{"compound": "Pd2In3", "space_group": "P-3m1", "system": "-2.4% biaxial strain in the (0001) plane", "method": "SCAN", "average volume per atom [A^3/atom]": 19.1}
{"compound": "VInSbF6", "space_group": "P3", "system": "+1% biaxial strain in the (0001) plane", "method": "rVV10", "largest single-site spin moment (m_max) [μ_B]": 2.284, "E_strain [meV/atom]": 0.770, "avg. in-plane stress (+ = tension) [GPa]": 0.749}
{"compound": "h-BN", "space_group": "P63/mmc", "method": "PBEsol on HSE06 bands + spin-orbit coupling", "μ_h,ab (300 K) [cm2/V·s]": 116.1, "μ_h along c at 300 K [cm2/V·s]": 23.74, "300 K mobility of holes in the loading direction [cm2/V·s]": 116.1, "average hole mobility perpendicular to the stress at 300 K [cm2/V·s]": 69.90, "observed": "hole mobility = 20 cm²/(V s) (hexagonal (h-BN))"}
{"compound": "Ti4V2CN", "space_group": "P-3m1", "method": "revTPSS", "average DOS within approximately ±0.2 eV of the Fermi level [states/eV per atom]": 1.138}